DFT results

Sc3Zn2Al [Cmmm]; DFT (r2SCAN); mass per unit volume 4.32 g/cm³; decomposition energy (negative if stable) 0 meV per atom; crystal binding energy relative to isolated atoms 3.54 eV per atom; DOS(E_F) 0.79 per eV per atom
TiCoPt2 [P4/mmm]; DFT (r2SCAN); mass per unit volume 14.71 g/cm³; decomposition energy (negative if stable) -21 meV per atom; crystal binding energy relative to isolated atoms 5.95 eV per atom; DOS(E_F) 0.25 per eV per atom
Ti3NbSi3 [Pm-3m]; DFT (r2SCAN); mass per unit volume 4.24 g/cm³; crystal binding energy relative to isolated atoms 5.07 eV per atom; DOS(E_F) 0.716 per eV per atom
PtCr2O8 [C2/m]; r²SCAN+rVV10; mass per unit volume 5.14 g/cm³; decomposition energy (negative if stable) 27 meV per atom; crystal binding energy relative to isolated atoms 4.70 eV per atom